CsCu4As3 in P4/mmm, Sn substituting for As (8-fold site), 1 in 12 | DFT (LDA) | density of states within about 0.4 eV of the Fermi energy 0.454 states/eV per atom
orthorhombic Co2NiCu in Pmm2, #25, Pt(Cu) defect, 25% Pt | DFT-PBE | density of states within about 0.4 eV of the Fermi energy 1.096 states/eV per atom | spin polarisation near the Fermi level -67.43 % | net spin magnetic moment per cell 15.96 μB | maximum local spin moment 1.684 μB
GaGe2SbTe5 in P3m1, neutral Ga-on-Ge antisite (site 1 of 2), 36-atom cell | vdW-DF-cx | density of states within about 0.4 eV of the Fermi energy 0.349 states/eV per atom
hexagonal WMo3Co4 in P-6m2, #187, Pt(Co) defect (next to 6 Co, 3 Mo and 3 W), 6.25% Pt | DFT-PBE (remark: doubtful) | density of states within about 0.4 eV of the Fermi energy 1.166 states/eV per atom | spin polarisation near the Fermi level -0.75 % | net spin magnetic moment per cell 0.164 μB | maximum local spin moment 0.701 μB
AgCu5Sn2 in Amm2 | RPBE | density of states within about 0.4 eV of the Fermi energy 0.255 states/eV per atom
hexagonal TaNbS2Te2 in P-6m2, #187 | DFT (LDA) (remark: doubtful) | density of states within about 0.4 eV of the Fermi energy 0.804 states/eV per atom
monoclinic NbWSe4 in Pm, #6 | GFN1-xTB (tight binding) | density of states within about 0.4 eV of the Fermi energy 0.540 states/eV per atom
trigonal NbWSe2S2 in P3m1, #156, neutral Va(Nb) defect, 24-atom cell | PBE+D3(BJ) | density of states within about 0.4 eV of the Fermi energy 0.261 states/eV per atom
trigonal SiSn in P3m1, #156, As(Sn) defect (site 4 of 6), 1 in 18 | r2SCAN+D3(BJ) (remark: doubtful) | density of states within about 0.4 eV of the Fermi energy 0.167 states/eV per atom
cubic TiNbCo4 in F-43m, #216, Hf(Nb) defect, 1 in 4 | DFT-PBEsol | density of states within about 0.4 eV of the Fermi energy 1.426 states/eV per atom | spin polarisation near the Fermi level -8.73 %
TiTaSi4 in F222 | WC | density of states within about 0.4 eV of the Fermi energy 0.280 states/eV per atom
monoclinic C3GeSi6 in Cm, #8, Al(C) defect (site 1 of 3), 1 in 9 | DFT-PBE | density of states within about 0.4 eV of the Fermi energy 0.152 states/eV per atom
monoclinic Co2NiSi6 in C2/m, #12 | DFT (LDA) | density of states within about 0.4 eV of the Fermi energy 0.255 states/eV per atom
trigonal SnSi2Ge3 in P3m1, #156, B(Si) defect (site 2 of 2), 1 in 8 | DFT (LDA) | density of states within about 0.4 eV of the Fermi energy 0.096 states/eV per atom
orthorhombic Sr2GaAl2Ge in Pmm2, #25, Zn(Ga) defect, 1 in 4 | RPBE | density of states within about 0.4 eV of the Fermi energy 0.421 states/eV per atom
orthorhombic PtCoCu2Al4 in Pmm2, #25 | WC | density of states within about 0.4 eV of the Fermi energy 0.336 states/eV per atom